DFT results

formula, space group, theory, result
WTiGe, I4mm, HSE06, elastic constant C13 122.0 GPa; elastic constant C33 412.0 GPa; elastic constant C44 105.9 GPa; Poisson's ratio (Hill average) 0.265; longitudinal speed of sound in a polycrystal 5.695 km/s; transverse speed of sound in a polycrystal 3.221 km/s
Pd2LaMg, R-3m, GGA-PBEsol, "elastic constant C13 58.23 GPa; elastic constant C33 101.4 GPa; elastic constant C44 30.66 GPa; Drude plasma energy (mean over directions) 4.370 eV; Drude plasma energy (in the basal plane) 4.870 eV; resistivity times mean free path, ρλ (mean over directions) 15.74 10⁻¹⁶ Ω m²"
SnLa2SrO6, R-3, GGA-PBEsol, elastic constant C13 38.73 GPa; elastic constant C33 137.8 GPa; elastic constant C44 38.08 GPa; Poisson's ratio (Hill average) 0.283; longitudinal speed of sound in a polycrystal 5.036 km/s; transverse speed of sound in a polycrystal 2.770 km/s
ZrHf2S3Se3, P3m1, rVV10, elastic constant C13 11.38 GPa; elastic constant C33 42.65 GPa; elastic constant C44 10.34 GPa; Poisson's ratio (Hill average) 0.239
Sr2AsCl, R-3m, AM05, elastic constant C13 20.80 GPa; elastic constant C33 41.30 GPa; elastic constant C44 20.56 GPa; Poisson's ratio (Hill average) 0.246; longitudinal speed of sound in a polycrystal 3.898 km/s; transverse speed of sound in a polycrystal 2.262 km/s
Zn2Ca2Sb2O, P63/mmc, GGA-PBEsol, elastic constant C13 32.64 GPa; elastic constant C33 82.84 GPa; elastic constant C44 33.56 GPa; Poisson's ratio (Hill average) 0.284; longitudinal speed of sound in a polycrystal 4.397 km/s; transverse speed of sound in a polycrystal 2.414 km/s
KFrI2, R-3m, GGA-PBEsol, elastic constant C13 9.20 GPa; elastic constant C33 15.39 GPa; elastic constant C44 8.86 GPa; Poisson's ratio (Hill average) 0.300; longitudinal speed of sound in a polycrystal 2.023 km/s; transverse speed of sound in a polycrystal 1.081 km/s
Cd2GeSiN4, I-4, GGA-PBEsol, elastic constant C13 145.1 GPa; elastic constant C33 206.5 GPa; elastic constant C44 115.7 GPa; Poisson's ratio (Hill average) 0.300; longitudinal speed of sound in a polycrystal 6.608 km/s; transverse speed of sound in a polycrystal 3.534 km/s
Ca2SrO3, P-3m1, SOGGA11, elastic constant C13 38.24 GPa; elastic constant C33 162.7 GPa; elastic constant C44 54.94 GPa; Poisson's ratio (Hill average) 0.212; longitudinal speed of sound in a polycrystal 6.373 km/s; transverse speed of sound in a polycrystal 3.852 km/s
ZnNi2V, P4/mmm, GGA-PBEsol, elastic constant C13 160.7 GPa; elastic constant C33 271.4 GPa; elastic constant C44 128.2 GPa; Drude plasma energy (mean over directions) 5.200 eV; Drude plasma energy (in the basal plane) 5.092 eV; Drude plasma energy (along c) 5.411 eV
In2Te5, I4/m, GGA-PBEsol, elastic constant C13 8.47 GPa; elastic constant C33 53.83 GPa; elastic constant C44 12.07 GPa; Poisson's ratio (Hill average) 0.193; longitudinal speed of sound in a polycrystal 2.539 km/s; transverse speed of sound in a polycrystal 1.567 km/s
TiSi2C3, P63mc, SOGGA11, elastic constant C13 90.21 GPa; elastic constant C33 424.5 GPa; elastic constant C44 6.59 GPa; Poisson's ratio (Hill average) 0.378; longitudinal speed of sound in a polycrystal 8.883 km/s; transverse speed of sound in a polycrystal 3.930 km/s
Pd2LaSi, R-3m, GGA-PBEsol, elastic constant C13 81.06 GPa; elastic constant C33 135.8 GPa; elastic constant C44 17.47 GPa; Poisson's ratio (Hill average) 0.380; longitudinal speed of sound in a polycrystal 4.240 km/s; transverse speed of sound in a polycrystal 1.863 km/s
Cu2CaSe2, P-3m1, GAM, elastic constant C13 27.08 GPa; elastic constant C33 87.31 GPa; elastic constant C44 19.29 GPa; Poisson's ratio (Hill average) 0.275; longitudinal speed of sound in a polycrystal 3.922 km/s; transverse speed of sound in a polycrystal 2.184 km/s
Sn2HfS5Se, P3m1, r2SCAN+D3(BJ), elastic constant C13 10.01 GPa; elastic constant C33 30.72 GPa; elastic constant C44 9.57 GPa; Poisson's ratio (Hill average) 0.229
InAgAuPd, I-4m2, GGA-PBEsol, elastic constant C13 135.0 GPa; elastic constant C33 164.7 GPa; elastic constant C44 52.49 GPa; Poisson's ratio (Hill average) 0.398; longitudinal speed of sound in a polycrystal 3.775 km/s; transverse speed of sound in a polycrystal 1.553 km/s
Zn3Mg2Se2Te3, R3m, GGA-PBEsol, elastic constant C13 29.83 GPa; elastic constant C33 86.17 GPa; elastic constant C44 13.32 GPa; Poisson's ratio (Hill average) 0.333; longitudinal speed of sound in a polycrystal 3.883 km/s; transverse speed of sound in a polycrystal 1.944 km/s
Al2CuAgSe4, I-42m, GGA-PBEsol, elastic constant C13 57.84 GPa; elastic constant C33 87.33 GPa; elastic constant C44 28.74 GPa; Poisson's ratio (Hill average) 0.353; longitudinal speed of sound in a polycrystal 4.439 km/s; transverse speed of sound in a polycrystal 2.114 km/s
TiZnGa, P-6m2, HSE06, elastic constant C13 58.47 GPa; elastic constant C33 220.1 GPa; elastic constant C44 92.50 GPa; Poisson's ratio (Hill average) 0.213; longitudinal speed of sound in a polycrystal 5.956 km/s; transverse speed of sound in a polycrystal 3.599 km/s
LiK2AgO2, I4/mmm, GGA-PBEsol, elastic constant C13 7.53 GPa; elastic constant C33 208.2 GPa; elastic constant C44 9.52 GPa; Poisson's ratio (Hill average) 0.270; longitudinal speed of sound in a polycrystal 4.535 km/s; transverse speed of sound in a polycrystal 2.548 km/s
GaLiRbCsH6, P3m1, GGA-PBEsol, elastic constant C13 1.17 GPa; elastic constant C33 68.51 GPa; elastic constant C44 9.97 GPa; Poisson's ratio (Hill average) 0.215; longitudinal speed of sound in a polycrystal 3.414 km/s; transverse speed of sound in a polycrystal 2.058 km/s
Mg2NaCsAs2, P4mm, GGA-PBEsol, elastic constant C13 12.04 GPa; elastic constant C33 24.96 GPa; elastic constant C44 5.41 GPa; Poisson's ratio (Hill average) 0.269; longitudinal speed of sound in a polycrystal 3.286 km/s; transverse speed of sound in a polycrystal 1.847 km/s
GaTi2C, R3m, GGA-PBEsol, elastic constant C13 66.76 GPa; elastic constant C33 285.1 GPa; elastic constant C44 100.5 GPa; Drude plasma energy (mean over directions) 3.727 eV; Drude plasma energy (in the basal plane) 4.438 eV; Drude plasma energy (along c) 1.512 eV
ZrSnPtS6, P3m1, optPBE-vdW, elastic constant C13 11.58 GPa; elastic constant C33 25.74 GPa; elastic constant C44 8.72 GPa; Poisson's ratio (Hill average) 0.234
FeMn3Ti2, R-3m, GGA-PBEsol, elastic constant C13 154.5 GPa; elastic constant C33 369.3 GPa; elastic constant C44 82.44 GPa; largest spin moment on one atom 1.348 μB; Poisson's ratio (Hill average) 0.338; longitudinal speed of sound in a polycrystal 6.721 km/s
Mn2Pb, P63/mmc, GGA-PBEsol, elastic constant C13 23.41 GPa; elastic constant C33 187.2 GPa; elastic constant C44 29.73 GPa; highest zone-centre vibration of the computed cell 221.0 cm⁻¹; largest spin moment on one atom 3.219 μB; Poisson's ratio (Hill average) 0.348
PtLaTe, P-6m2, HSE12, elastic constant C13 60.51 GPa; elastic constant C33 103.2 GPa; elastic constant C44 49.37 GPa; Poisson's ratio (Hill average) 0.294; longitudinal speed of sound in a polycrystal 3.916 km/s; transverse speed of sound in a polycrystal 2.113 km/s
PdRu2W, P4/mmm, GGA-PBEsol, elastic constant C13 246.1 GPa; elastic constant C33 468.9 GPa; elastic constant C44 230.8 GPa; Drude plasma energy (mean over directions) 5.776 eV; Drude plasma energy (in the basal plane) 5.966 eV; Drude plasma energy (along c) 5.373 eV
ScKS2, P-3m1, HSE06, elastic constant C13 21.48 GPa; elastic constant C33 109.5 GPa; elastic constant C44 24.18 GPa; Poisson's ratio (Hill average) 0.250; longitudinal speed of sound in a polycrystal 5.942 km/s; transverse speed of sound in a polycrystal 3.431 km/s
BaMgAu2, R-3m, HSE03, elastic constant C13 25.01 GPa; elastic constant C33 58.49 GPa; elastic constant C44 16.38 GPa; Poisson's ratio (Hill average) 0.302; longitudinal speed of sound in a polycrystal 2.873 km/s; transverse speed of sound in a polycrystal 1.529 km/s
Ba2SbCl, R-3m, GGA-PBEsol, elastic constant C13 17.31 GPa; elastic constant C33 21.52 GPa; elastic constant C44 18.11 GPa; Poisson's ratio (Hill average) 0.259; longitudinal speed of sound in a polycrystal 2.914 km/s; transverse speed of sound in a polycrystal 1.663 km/s
TlRbSe, R3m, GGA-PBEsol, elastic constant C13 14.45 GPa; elastic constant C33 24.49 GPa; elastic constant C44 11.03 GPa; Poisson's ratio (Hill average) 0.310; longitudinal speed of sound in a polycrystal 2.141 km/s; transverse speed of sound in a polycrystal 1.123 km/s